surface reaction P(CH3)2* → PCH3* + CH3* on θ-phase CuAl2(101) (Al/Cu termination) by rev-vdW-DF2 (remark: this method missed its lab check; the surface itself rearranges) -> activation barrier from the adsorbed reactant 1.52 eV
surface step SiH3N(CH3)2* → N(CH3)2* + SiH3* on Si-terminated C54-TiSi2(111) with a preadsorbed C6H6 coverage of 1.7 nm⁻², 1.82 nm² cell by optB88-vdW//rev-vdW-DF2 (remark: the same calculation in rev-vdW-DF2 missed its lab check on clean surfaces' barriers; the barrier may be too high, as the path starts above the reactants' lowest state) -> activation barrier from the adsorbed reactant 0.31 eV
surface decomposition of MoOCl3* to MoCl3* + O* on the Si termination of Mo5Si3(110) by optB88-vdW//rev-vdW-DF2 (remark: the same calculation in rev-vdW-DF2 missed its lab check; a bond is so stretched that an adsorbate may be little more than its pieces; the barrier may be far too high, as the path may not begin at the reactant's lowest pose) -> activation barrier from the adsorbed reactant 0.71 eV
the reaction Ru(EtCp)2* → Ru(cyclo[C(CHCH3)CHCHCHCH])(EtCp)* + H* on Al-terminated RuAl(100) precovered with 4.3 C2H5 per nm², 1.61 nm² cell by rev-vdW-DF2 (remark: this method missed its lab check on clean surfaces' barriers) -> activation barrier from the adsorbed reactant 1.66 eV, energy of the transition state relative to the gas-phase reactant 1.06 eV, energy of the transition state less that on the clean surface, both relative to the gas 0.63 eV
the reaction SiH2OC(CH3)(CHC(CH3)(O))* → SiHOC(CH3)(CHC(CH3)(O))* + H* on Ir(100) by rev-vdW-DF2 (remark: this method missed its lab check; the saddle is mainly another motion than the bond's breaking) -> activation barrier from the adsorbed reactant 0.25 eV
N2O(ads) → N2(ads) + O(ads) on Ru(0001) at a PhEt precoverage of 1.3 nm⁻², 1.59 nm² cell, PhEt: ethylbenzene by RPBE//rev-vdW-DF2 -> activation barrier from the adsorbed reactant 0.34 eV, reverse activation barrier from the separately adsorbed products 3.21 eV, energy of the transition state relative to the gas-phase reactant -0.01 eV
dissociation of adsorbed Rh(cod)(Cp) into adsorbed Rh(cyclo[CCH2CH2CHCHCH2CH2CH])(Cp) and adsorbed H on Rh(100), cod: 1,5-cyclooctadiene by optB88-vdW//rev-vdW-DF2 (remark: the same calculation in rev-vdW-DF2 missed its lab check; only an estimate, as no saddle converged) -> activation barrier from the adsorbed reactant 0.53 eV, energy of the transition state relative to the gas-phase reactant -1.42 eV
the reaction H2O* → OH* + H* on Mo(321) precovered with 1.2 C6H6 per nm², 1.67 nm² cell by rev-vdW-DF2 (remark: this method missed its lab check on clean surfaces' barriers) -> activation barrier from the adsorbed reactant 0.45 eV, reverse activation barrier from the separately adsorbed products 2.09 eV
surface reaction CH3C(C)CH3* → CH3C(C)CH2* + H* on aluminum-terminated D023-ZrAl3(110) by rev-vdW-DF2 (remark: this method missed its lab check) -> activation barrier from the adsorbed reactant 1.28 eV
H loss from H2O* to give OH* and H* on the Si-terminated (112) facet of tetragonal-phase WSi2 already carrying 14.5 O adatoms per nm², 1.24 nm² cell by r²SCAN+rVV10//rev-vdW-DF2 (remark: the same calculation in rev-vdW-DF2 missed its lab check on clean surfaces' barriers; the surface itself rearranges; the layer rearranges into a higher form than its reference, and a lower one may exist; the layer has a lower arrangement that the search missed; may include a further rebuilding of the surface; only an estimate, as no saddle converged) -> activation barrier from the adsorbed reactant 1.23 eV
the reaction Ta(N(CH3)2)5(NH2)* → Ta(HN(CH3)2)(N(CH3)2)4(NH)* on N-terminated ε-TaN(10-11) by rev-vdW-DF2 (remark: this method missed its lab check; only an estimate, as no saddle converged; further bonds break past the saddle) -> activation barrier from the adsorbed reactant 1.33 eV
the reaction SiH2Cl2* → SiH2Cl* + Cl* on Ni/Si-terminated NiSi(111) precovered with 1.9 (EtCp) per nm², 1.54 nm² cell by RPBE//rev-vdW-DF2 (remark: an adsorbed state may be short-lived; only an estimate, as no saddle converged; the reactant is unbound in this method, so this means little) -> activation barrier from the adsorbed reactant 0.17 eV